At the rev-vdW-DF2 level, the band of the antisymmetric Si-Cl stretch of Cl bonded to Si (one mode per cell) at the reacting site before the step O-H* + O-Si(nPr)Cl2* → (O)2Si(nPr)Cl* + HCl (earlier: Si(nPr)Cl3 binds at O-H and loses Cl as HCl) on a-SiO$_{2}$ (4.1 OH/nm²) (supercell cross-section 1.5 nm²) (remark: such values missed their lab check in r2SCAN+rVV10; one small patch, and a learned potential made the glass) shows a harmonic wavenumber of 560 1/cm.